Calculated properties

formula  symmetry  theory  result
Ta₅Ru₆Sn  P2/m  DFT (r2SCAN)  electrons per atom (filled shells, Sn 5p) 2.8; band centre from the Fermi level (filled shells, Sn 5p) -4.56 eV
dititanium trisulfide  Cc  DFT (r2SCAN)  electrons per atom (filled shells, Ti 3d) 2.8; band centre from the Fermi level (filled shells, Ti 3d) -3.12 eV; electrons per atom (filled shells, S 3p) 4.6; band centre from the Fermi level (filled shells, S 3p) -4.17 eV
cesium molybdenyl iodate  Pna2₁  DFT (r2SCAN)  electrons per atom (filled shells, O 2p) 4.8; band centre from the valence band top (filled shells, O 2p) -2.16 eV
BaAu2SbSe4  I222  r²SCAN+rVV10  electrons per atom (filled shells, Sb 5p) 2.5; electrons per atom (filled shells, Se 4p) 4.7; band centre from the Fermi level (filled shells, Se 4p) -3.24 eV
Ca₂Pd₅In  I4/mmm  DFT (r2SCAN)  electrons per atom (filled shells, Pd 4d) 9.5; band centre from the Fermi level (filled shells, Pd 4d) -2.64 eV; electrons per atom (filled shells, In 5s) 1.2; band centre from the Fermi level (filled shells, In 5s) -6.18 eV; electrons per atom (filled shells, In 5p) 2.5; band centre from the Fermi level (filled shells, In 5p) -2.61 eV
Y8RhIn3  P63mc  DFT (r2SCAN)  electrons per atom (filled shells, Y 4d) 2.0; band centre from the Fermi level (filled shells, Y 4d) -1.58 eV; electrons per atom (filled shells, Rh 4d) 8.3; band centre from the Fermi level (filled shells, Rh 4d) -2.70 eV; electrons per atom (filled shells, In 5s) 1.2; band centre from the Fermi level (filled shells, In 5s) -5.87 eV
Ca₄InBi  P4/mmm  DFT (r2SCAN)  electrons per atom (filled shells, Bi 6p) 5.0; band centre from the Fermi level (filled shells, Bi 6p) -2.49 eV
Hf₆Fe₅Rh  Immm  DFT (r2SCAN)  electrons per atom (filled shells, Hf 5d) 3.1; band centre from the Fermi level (filled shells, Hf 5d) -2.45 eV; electrons per atom (filled shells, Fe 3d) 6.9; band centre from the Fermi level (filled shells, Fe 3d) -1.61 eV; electrons per atom (filled shells, Rh 4d) 8.2; band centre from the Fermi level (filled shells, Rh 4d) -3.47 eV
La₄NiO₈  Cmmm  r²SCAN+U  electrons per atom (filled shells, La 5d) 1.1; band centre from the valence band top (filled shells, La 5d) -2.43 eV; electrons per atom (filled shells, La 4f) 0.2; band centre from the valence band top (filled shells, La 4f) -1.63 eV; electrons per atom (filled shells, Ni 3d) 8.0; band centre from the valence band top (filled shells, Ni 3d) -3.98 eV
Zr₂NiP  Amm2  DFT (r2SCAN)  electrons per atom (filled shells, Zr 4d) 3.1; band centre from the Fermi level (filled shells, Zr 4d) -2.18 eV; electrons per atom (filled shells, Ni 3d) 8.8; band centre from the Fermi level (filled shells, Ni 3d) -2.25 eV; electrons per atom (filled shells, P 3p) 3.8; band centre from the Fermi level (filled shells, P 3p) -4.40 eV
Ba₆AgIn₃  P2₁/m  DFT (r2SCAN)  electrons per atom (filled shells, Ba 5p) 6.0; band centre from the Fermi level (filled shells, Ba 5p) -14.48 eV; electrons per atom (filled shells, Ag 4d) 9.9; band centre from the Fermi level (filled shells, Ag 4d) -4.85 eV; electrons per atom (filled shells, In 5s) 1.6; band centre from the Fermi level (filled shells, In 5s) -5.02 eV
HfTi₂Ru  Immm  DFT (r2SCAN)  electrons per atom (filled shells, Hf 5d) 3.1; band centre from the Fermi level (filled shells, Hf 5d) -2.19 eV; electrons per atom (filled shells, Ti 3d) 2.9; band centre from the Fermi level (filled shells, Ti 3d) -1.53 eV; electrons per atom (filled shells, Ru 4d) 7.4; band centre from the Fermi level (filled shells, Ru 4d) -2.87 eV
ordered NaSn₀.₅Ge₀.₅P  P3m1  r²SCAN+rVV10  electrons per atom (filled shells, Sn 5s) 1.5; band centre from the valence band top (filled shells, Sn 5s) -6.74 eV; electrons per atom (filled shells, Sn 5p) 2.5; electrons per atom (filled shells, Ge 4s) 1.6; band centre from the valence band top (filled shells, Ge 4s) -8.04 eV; electrons per atom (filled shells, Ge 4p) 2.6
CsEuTe₃O₈  P1̄  DFT (r2SCAN)  electrons per atom (filled shells, Cs 5p) 5.9; band centre from the valence band top (filled shells, Cs 5p) -6.54 eV; electrons per atom (filled shells, Eu 5d) 1.2; band centre from the valence band top (filled shells, Eu 5d) -3.17 eV; electrons per atom (filled shells, Eu 4f) 6.2; band centre from the valence band top (filled shells, Eu 4f) -1.04 eV
Ba₃YZn₄  P4/mmm  DFT (r2SCAN)  electrons per atom (filled shells, Ba 5p) 6.0; band centre from the Fermi level (filled shells, Ba 5p) -14.08 eV; electrons per atom (filled shells, Y 4d) 2.7; band centre from the Fermi level (filled shells, Y 4d) -1.51 eV; electrons per atom (filled shells, Zn 3d) 10; band centre from the Fermi level (filled shells, Zn 3d) -7.21 eV
C11H10N4O  Aea2  r²SCAN+rVV10  electrons per atom (filled shells, N 2p) 3.6; band centre from the valence band top (filled shells, N 2p) -4.71 eV